Simulation summary

D019 WCo3 (space group No. 194) ((0001) biaxial strain, ε = -2.4%) was studied in r²SCAN, where its magnetization M equals 0.5 μB per atom. Within PBEsol, Al4 Nb1 O16 Ta3 (space group No. 5) is found to have a computed lowest direct bandgap of 3.303 eV. Mg5 Na1 (space group No. 191) (same cell size and shape as SrMg5) was studied in LDA, where its computed band gap equals 0.0 eV. AgPdAu2In (space group P3m1) was studied in HSE06, where its atomic volume equals 20 A^3/atom. Ag3 Hf5 (space group No. 123) was studied in N12, where its atomic volume equals 20 A^3/atom. Within BEEF-vdW, Cd1 P4 Se1 Tl4 (space group No. 160) (uniaxial ε_[1-100] = +3.6%, ε_⊥ = 0) is found to have a computed band gap of 0.0 eV. Within r²SCAN, a two-dimensional crystal of tin disulfide is found to have an orientationally averaged effective hole mass (harmonic average) of 0.472 m0. Within LDA, As2 Co1 Mo1 (space group No. 194) is found to have a ΔH_f of -0.3 eV/atom. Cd3GeS3Te (space group Amm2) was studied in OFR2, where its electron effective mass m* equals 0.37 m0. w-indium nitride was studied in HSE06, where its computed lowest direct bandgap equals 0.705 eV. Experiment gives it a band gap of 0.7 eV (approximate). Ba1 O6 Pb1 Ti2 (space group No. 38) (+1.6% axial strain in the [010] direction) was studied in SCAN, where its atomic volume equals 13 A^3/atom. Within HSE06, Ag3 Fr1 Na2 Sb2 (space group No. 166) is found to have a computed lowest direct bandgap of 1.171 eV. Within r²SCAN+D3(BJ), Al2 Br1 Cl1 Te2 (space group No. 8) is found to have an electron effective mass m* of 0.35 m0. Within LDA, Sc5NbRu8In2 (space group P2/m) is found to have an average DOS within approximately ±0.4 eV of the Fermi level of 0.801 states/eV per atom. Within r²SCAN, Al3 As5 Ga4 Sb2 (space group No. 160) is found to have an atomic volume of 25 A^3/atom. C10H10Br6IN2P (space group No. 12) was studied in HSE06+D3(BJ), where its computed band gap equals 1.5 eV. As2 Ge1 Te4 (space group No. 166) (R-3m atomic arrangement with 20% mixed pairs) was studied in vdW-DF2 (remark: doubtful: it includes the strain energy of another functional's geometry), where its ΔH_f equals 0.2 eV/atom. Y3CuSe6 (space group P-1) (+3% uniaxial strain along [001]) was studied in r²SCAN, where its average DOS within approximately ±0.2 eV of the Fermi level equals 0.252 states/eV per atom, its strain energy equals 3.973 meV per atom and its axial stress under uniaxial loading (tensile positive) equals 1.420 GPa. Within PBEsol, hcp Ni (space group P63/mmc) (-2% biaxial strain in the (10-10) plane) is found to have a c-axis lattice parameter of 3.940 Å, a crystallographic density D_x of 9.581 g cm⁻³, an average nearest-neighbor distance ⟨d_NN⟩ of 2.395 Å, a shortest Ni–X distance (X in the first shell) of 2.395 Å, a longest Ni–neighbour distance in the first coordination sphere of 2.467 Å and a lattice strain perpendicular to the (10-10) planes of 1.915 %. Experiment gives unstrained Ni (Fm-3m) a density of 8.85 g/cm³ (99.0% Ni, annealed). Experiment gives unstrained Ni (α, hcp, P63/mmc) a = 2.495, c = 4.088 Å (298 K). F1 Mg6 N1 Si1 Sn1 (space group No. 216) (-2.4% axial strain in the [111] direction) was studied in LDA+SOC, where its strain energy equals 3.345 meV per atom and its axial stress under uniaxial loading (tensile positive) equals -2.897 GPa. Within HSE06, Mg2 S4 Sn1 (space group No. 227) is found to have a computed lowest direct bandgap of 1.550 eV and an orientationally averaged effective hole mass (harmonic average) of 0.441 m0. Experiment gives Mg2 S4 Sn1 (orthorhombic, Pnma) a band gap of 2.05 eV (approximate). Within r²SCAN, tungsten mononitride (space group No. 186) (+1.6% equibiaxial strain in (0001), other strain components zero) (remark: doubtful) is found to have a strain energy of 12.30 meV per atom. Within HSE06, Mn2 Ni1 O6 Ti1 (space group No. 146) (remark: doubtful) is found to have an electron effective mass m* of 3.46 m0. Within LDA, K1 Sc1 Te2 (space group No. 194) is found to have a computed band gap of 0.6 eV. Within TPSS, Ni2AuZn (space group I4/mmm) (-2.25% biaxial strain in the (001) plane) (remark: doubtful: the average over energy may be far from the value at the Fermi level itself, and can even change the other way) is found to have an average DOS within approximately ±0.2 eV of the Fermi level of 0.875 states/eV per atom. B2 plutonium monosulfide was studied in r²SCAN, where its computed band gap equals 0.0 eV. Measurements on PuS (Fm-3m) find a band gap of 0.24 eV. Within LDA, Al7 Ca1 Sr2 (space group No. 115) is found to have an atomic volume of 23 A^3/atom. Within BEEF-vdW, Cr1 V4 (space group No. 166) is found to have an average DOS within approximately ±0.2 eV of the Fermi level of 1.476 states/eV per atom. As4 B2 Ga1 In1 (space group No. 8) was studied in r²SCAN, where its ΔH_f equals -0.1 eV/atom. As1 Na2 P1 Zn2 (space group No. 115) was studied in optB88-vdW, where its C44 equals 11.98 GPa, its ν_H equals 0.332, its longitudinal wave speed c_L in a polycrystal equals 4.616 km s⁻¹, its polycrystalline transverse sound velocity equals 2.317 km s⁻¹ and its Θ_D (elastic) equals 284.9 K. Within r²SCAN, TiSnS2Se2 (space group C2/m) (+1.6% biaxial strain in the (100) plane) is found to have an average DOS within approximately ±0.2 eV of the Fermi level of 0.197 states/eV per atom. Within r²SCAN, In5 La4 Se13 (space group No. 55) (same cell size and shape as La4In5S13) is found to have an average DOS within approximately ±0.4 eV of the Fermi level of 0.149 states/eV per atom, a Voigt–Reuss–Hill shear modulus of 27.29 GPa, an E_VRH of 75.26 GPa, a ν_H of 0.379, a longitudinal wave speed c_L in a polycrystal of 4.521 km s⁻¹ and a polycrystalline transverse sound velocity of 1.996 km s⁻¹.